First-principles data

## NbRuN2 (space group P-6)
LDA results
density of states within about 0.4 eV of the Fermi level: 0.639 states/eV per atom

## TaC (space group F-43m)
GGA-PBE results
density of states within about 0.2 eV of the Fermi level: 0.363 states/eV per atom
mean Fermi velocity: 6.882 10⁵ m/s